compound; symmetry; system; measured; method; remark; electron affinity (EA) [eV]
In₂AlCu₃O₆(010) slab; C2/m; film 14.2 angstroms in thickness; -; r²SCAN; -; 3.55
ZnGeN₂(112̄0) slab; R3m; film 6.4 angstroms in thickness; -; r²SCAN; -; 4.73
Al₂NP(112̄0) slab; P3m1; film 8.6 angstroms in thickness; -; GGA-PBE; -; 3.89
Ga₅InTe₆; Cm; freestanding sheet, 1L nanosheet; -; rev-vdW-DF2; -; 3.88
wurtzite CdS(112̄0) slab; P6₃mc; film 6.2 angstroms in thickness; CdS (P63mc): electron affinity = 4.5 eV; GGA-PBEsol; -; 4.05
periclase (MgO); -; (110) surface plane, film 6.0 angstroms in thickness; MgO (Fm-3m): electron affinity = 1 eV; GGA-PBEsol; -; 2.81
GaIn₄P₅(112̄0) slab; R3m; film 6.2 angstroms in thickness; -; r²SCAN; -; 4.55
AlGaO₃(100) slab; Pmn2₁; film 7.7 angstroms in thickness; -; GGA-PBE; doubtful: the cells may differ in a second way, such as a distortion that only some of them made, so their differences needn't come from the stated change; 4.10
Al₂In₃AsSb₄(112̄0) slab; R3m; film 6.7 angstroms in thickness; -; GGA-PBEsol; -; 4.67
alpha-Ga₂O₃(0001) slab; -; film 9.0 angstroms in thickness; Ga2O3 (C2/m): electron affinity = 4 eV; BLYP; -; 3.81
Al₂GaInSb₄(010) slab; Cm; film 8.8 angstroms in thickness; -; PBE+D3; -; 3.82
Ba₂OS(112̄0) slab; R3̄m; film 8.3 angstroms in thickness; -; GGA-PBEsol; -; 1.55
GeSi2N4; P21/m; (010) surface, 4.5 Å film; -; HSE06@PBE; -; 5.02
InAlO3; P63/mmc; (10-10) surface, 8.5 Å film; -; GGA-PBEsol; -; 4.37
CuLiClBr(112̄0) slab; P3m1; film 11.6 angstroms in thickness; -; r2SCAN+D3(BJ); -; 2.82
β-cristobalite SiO2; I-42d; (110) surface, 8.8 Å film; SiO2 (amorphous): electron affinity = 0.9 eV (300 K, approximate); RPBE+D3; -; 3.49
Bi₂Te₃; R3̄m; freestanding sheet, 3 ML; Bi2Te3 (R-3m): electron affinity = 5.2 eV; DFT-LDA; -; 4.80
hexagonal-diamond Ge(0001) slab; -; slab thickness 6.7 Å, H-passivated; -; GGA-PBE; -; 4.15
delafossite InCuO₂(112̄0) slab; -; film 6.6 angstroms in thickness; -; GGA-PBEsol; -; 4.41
Sb2AsClBr2; Pmn21; sheet, 2 layers; -; PBEsol+D3(BJ); doubtful: the cells may differ in a second way, such as a distortion that only some of them made, so their differences needn't come from the stated change; 4.49
Bi₂Sb₂Se₃Te₃; Pm; freestanding sheet, 2 ML; -; PBE+D3(BJ); doubtful; 4.33
zinc blende AlP(110) slab; -; film 7.8 angstroms in thickness; -; RPBE+D3; -; 4.25
FeB-type TiSi(100) slab; Pnma; film 6.5 angstroms in thickness; -; r²SCAN; -; 2.91
WTiO₅(100) slab; Pmn2₁; film 3.8 angstroms in thickness; -; revPBE; -; 3.91
AlInAsSb(112̄0) slab; R3m; film 6.6 angstroms in thickness; -; SCAN; -; 4.65
bulk Janus 3R-MoSSe; -; freestanding sheet, 2 ML; -; DFT-LDA; doubtful; 3.83
Ga2Al2GeO8; C2/m; (001) surface, 7.6 Å film; -; MS2; -; 5.27
InScYN₃(112̄0) slab; P3m1; film 5.0 angstroms in thickness; -; revPBE; -; 2.62
AlGa₄P₅(100) slab; Imm2; film 7.8 angstroms in thickness; -; HSE06@PBE; -; 3.88
GeBi₂Te₄; R3̄m; freestanding sheet, 2 ML; -; DFT-LDA; -; 4.35
MgZn2Te3; Imm2; (100) surface, 10.9 Å film; -; r²SCAN; -; 3.19
InSb; -; (110)-oriented film, approximately 9 Å thick, with As on the outermost Sb sites; -; r2SCAN+D3(BJ); -; 4.16